First-principles data

Within HSE06, an Os(Al) center in wurtzite AlN (space group P63mc) (charge +2, spin 1/2, about Cs symmetry, nucleus: N with 1 Os at 1.94 Å and 3 Al at 1.94 to 1.95 Å, 1.94 Å from the atom with the most spin) is found to have a ¹⁴N A-tensor eigenvalue of smallest magnitude of -1.76 MHz, an intermediate-magnitude principal value of the ¹⁴N hyperfine tensor of 2.56 MHz, a ¹⁴N hyperfine A-tensor eigenvalue with the largest absolute value of -2.85 MHz and a core-polarization correction to the ¹⁴N Fermi-contact hyperfine coupling of -0.56 MHz.
The Be(Ga)-Zn(Ga) associate in wurtzite GaN (space group P63mc) (charge -1, spin 1/2, about C1 symmetry, nucleus: N with 1 Be at 1.83 Å and 3 Ga at 1.94 to 1.95 Å, 2.82 Å from the atom with the most spin) was studied in HSE06, where its ¹⁴N A-tensor eigenvalue of smallest magnitude equals 7.55 MHz, its intermediate-magnitude principal value of the ¹⁴N hyperfine tensor equals 7.61 MHz, its ¹⁴N hyperfine A-tensor eigenvalue with the largest absolute value equals 19.3 MHz and its core-polarization correction to the ¹⁴N Fermi-contact hyperfine coupling equals -3.76 MHz.